Calculated properties

At the PBE level, hafnium nitride (HfN) [P6_3/mmc] (remark: doubtful: it includes the strain energy of another functional's geometry) shows a formation energy of -1.6 eV per atom. As measured, HfN (B1, Fm-3m) has a formation enthalpy of -88.2 kcal/mol, or -1.91 eV/atom (298 K).

At the PBEsol level, PtTe [P6_3mc] shows a formation energy of 0.0 eV per atom.